Calculated properties

La2MnO4 (Fmmm, No. 69) was studied in SOGGA, where its net moment equals 0.59 μB per atom. Ti2FeNi9 (P4/mmm, No. 123) was studied in PBEsol, where its net moment equals 0.40 μB per atom. Experiment gives Fe3Pt (Cu3Au (L1_2) type, ordered, Pm-3m) a saturation moment per atom of 2.2 μB (extrapolated to 0 K, magnetization). Within LDA, Fe3Pt (P4/mmm, No. 123) is found to have a net moment of 2.06 μB per atom. Within r2SCAN-L, MnFeAl (I4mm, No. 107) is found to have a net moment of 0.51 μB per atom. MnPtCuAl (F-43m, No. 216) (up-up-down-down spin configuration) was studied in r²SCAN, where its net moment equals 0.00 μB per atom. MnCoPd2Ni2 (P2/m) (+0.75% uniaxial strain along [010]) was studied in r²SCAN, where its net moment equals 1.30 μB per atom. Within LDA (VWN), AlB2-type CrB2 (P6/mmm, No. 191) (biaxially strained by +3% in the (0001) plane, cell otherwise fixed) is found to have a net moment of 0.16 μB per atom. Within BEEF-vdW, DyCu2Pb2 (I4/mmm, No. 139) is found to have a net moment of 0.89 μB per atom.